DFT results

## Ba7In3O2 (Cmmm)
r2SCAN results
volumetric mass density: 5.52 g/cc
formation energy with respect to competing phases: 8 meV/atom
cohesion energy: 3.52 eV per atom
Fermi-level density of states: 0.54 per eV per atom

## YPdZn (Pnma)
r2SCAN results
volumetric mass density: 7.44 g/cc
formation energy with respect to competing phases: -40 meV/atom
cohesion energy: 4.00 eV per atom
Fermi-level density of states: 0.47 per eV per atom

## holmium orthovanadate (I41/amd)
r2SCAN results
volumetric mass density: 5.92 g/cc
formation energy with respect to competing phases: -193 meV/atom

## GeV2O6 (P-1)
r²SCAN+U results
volumetric mass density: 4.83 g/cc
formation energy with respect to competing phases: 61 meV/atom

## AgHg7In32Se24 (P1)
r²SCAN+rVV10 results
volumetric mass density: 6.55 g/cc
formation energy with respect to competing phases: 104 meV/atom
cohesion energy: 2.86 eV per atom
Fermi-level density of states: 0.11 per eV per atom

## Li7Cd2 (P-3m1)
r2SCAN results
volumetric mass density: 2.73 g/cc
formation energy with respect to competing phases: 2 meV/atom
cohesion energy: 1.62 eV per atom
Fermi-level density of states: 0.46 per eV per atom

## Li2MnI6 (R-3)
r²SCAN+rVV10 results
volumetric mass density: 4.85 g/cc
formation energy with respect to competing phases: 46 meV/atom
cohesion energy: 2.55 eV per atom

## In7Te10 (R32)
r2SCAN results
volumetric mass density: 5.34 g/cc
formation energy with respect to competing phases: -4 meV/atom
cohesion energy: 2.78 eV per atom

## Mg2Pd2Ga (Immm)
r2SCAN results
volumetric mass density: 6.35 g/cc
formation energy with respect to competing phases: 29 meV/atom
cohesion energy: 3.51 eV per atom
Fermi-level density of states: 0.35 per eV per atom

## Sc3Si5 (P-62m)
r²SCAN+rVV10 results
volumetric mass density: 3.44 g/cc
formation energy with respect to competing phases: 15 meV/atom
cohesion energy: 5.24 eV per atom
Fermi-level density of states: 0.40 per eV per atom

## K2SrSnTe4 (I-42m)
r²SCAN+rVV10 results
volumetric mass density: 4.60 g/cc
formation energy with respect to competing phases: 25 meV/atom
cohesion energy: 3.25 eV per atom

## Ba3Au3Zn (Imm2)
r2SCAN results
volumetric mass density: 7.99 g/cc
formation energy with respect to competing phases: 16 meV/atom
cohesion energy: 3.24 eV per atom
Fermi-level density of states: 0.55 per eV per atom

## HgCd7Te8 (F-43m)
r²SCAN+rVV10 results
volumetric mass density: 6.02 g/cc
formation energy with respect to competing phases: 2 meV/atom
cohesion energy: 2.35 eV per atom

## BaCaZr2O6 (Imm2)
r2SCAN results
volumetric mass density: 5.42 g/cc
formation energy with respect to competing phases: 44 meV/atom
cohesion energy: 6.81 eV per atom

## Li2Ba5W3O15 (P63mc)
r2SCAN results
volumetric mass density: 7.23 g/cc
formation energy with respect to competing phases: -16 meV/atom
cohesion energy: 6.05 eV per atom

## Ag2CdSiS4 (Pmn21)
r2SCAN results
volumetric mass density: 4.53 g/cc
formation energy with respect to competing phases: -13 meV/atom
cohesion energy: 3.48 eV per atom

## cadmium pyrophosphate (C2/m)
r2SCAN results
volumetric mass density: 4.82 g/cc
formation energy with respect to competing phases: -25 meV/atom
cohesion energy: 4.74 eV per atom
measured: Cd2P2O7 (P-1): density = 4.97 g/cm³

## Tb2SeS (R3m)
r2SCAN results
volumetric mass density: 7.80 g/cc
formation energy with respect to competing phases: -4 meV/atom
Fermi-level density of states: 0.13 per eV per atom

## AgHg8Zn7O16 (P-1)
r²SCANh results
volumetric mass density: 9.33 g/cc
formation energy with respect to competing phases: 85 meV/atom

## Fe4Ga2O9 (Cc)
r²SCAN+U results
volumetric mass density: 5.61 g/cc
formation energy with respect to competing phases: 25 meV/atom

## Cd2SbI (Pna21)
r²SCAN+rVV10 results
volumetric mass density: 5.30 g/cc
formation energy with respect to competing phases: 46 meV/atom
cohesion energy: 1.98 eV per atom

## Sc3Ge6N11 (P4bm)
r²SCAN+rVV10 results
volumetric mass density: 4.78 g/cc
formation energy with respect to competing phases: 251 meV/atom
cohesion energy: 5.07 eV per atom

## Mg2Ge3O8 (C2/m)
r2SCAN results
volumetric mass density: 4.88 g/cc
formation energy with respect to competing phases: 37 meV/atom
cohesion energy: 5.10 eV per atom

## Mo27N (I4/mmm), non-spin-polarized
r2SCAN results
volumetric mass density: 10.06 g/cc
cohesion energy: 5.58 eV per atom
Fermi-level density of states: 0.692 per eV per atom